{"formula": "MoOBr2I2", "sg": "C2/m", "case": "+0.75% biaxial strain in the (001) plane", "xc": "r2SCAN+rVV10", "longest I bond length in the first coordination shell [Å]": 2.712, "ε⊥ (normal to the (001) plane) [%]": -0.321}